DFT (r2SCAN) run on amorphous InGaZnO₄ with a low mass density of 4.75 g cm⁻³, In atom (bonded to 5 O at 2.05 to 2.27 Å), non-defective cell, melt-quench realization 3 (remark: such values missed their lab check, which had only other elements; a learned potential made the glass) finished: ¹¹⁵In NQCC (C_Q) = -175 MHz, EFG tensor asymmetry = 0.58